SiC (carborundum) in #216, C primary knock-on atom (PKA), 22.6 eV transferred to an atom coordinated to 4 Si, single event, 184 atoms per cell, 0 K, initial momentum along [1 0.08 0.09], 55° off the direction to a bonded atom, C lying 4.3 Å downrange at a lateral offset of 0.5 Å | RPBE on r2SCAN geometries (remark: not checked against measurements) | stored energy E_stored of the displacement damage after structural relaxation 10.98 eV
Al2O3 (aluminum(III) oxide), Al primary knock-on atom (PKA), corundum lattice, 190-atom box at 0 K, struck atom with 6 bonds to O, knock-on direction tilted roughly 3° from [11-20], 29° from heading straight at a bonded atom, Al atom 4.8 Å ahead lying 0.2 Å off the initial line of flight | r2SCAN molecular dynamics (remark: not checked against measurements) | stored energy E_stored of the relaxed displacement damage from a primary knock-on atom of 42.8 eV 6.00 eV
AlN (aluminium nitride) in #186, N primary knock-on atom (PKA), wurtzite phase, 74 eV PKA bonded to 4 Al, 192 atoms, T = 0 K, launched ~3° off [0001] and 69° off the vector to a bonded neighbor, aimed to miss the Al atom 3.1 Å ahead by 0.2 Å, one MD run | RPBE on r2SCAN geometries (remark: not checked against measurements) | stored energy E_stored of the displacement damage after structural relaxation 9.16 eV
Si3N4 (trisilicon tetranitride), N primary knock-on atom (PKA), β-phase Si3N4, 24.8 eV primary knock-on atom from a site off the C_3 axes, 3-fold coordinated by Si, 182-atom simulation cell at 0 K, launched in the [0.21 -0.78 0.57 1] direction, 27° from head-on with a bonded neighbour, aimed to miss the Si atom 1.5 Å ahead by 0.8 Å, one run | HSE06 on r2SCAN geometries (remark: not checked against measurements) | stored energy E_stored of the displacement damage after structural relaxation 9.84 eV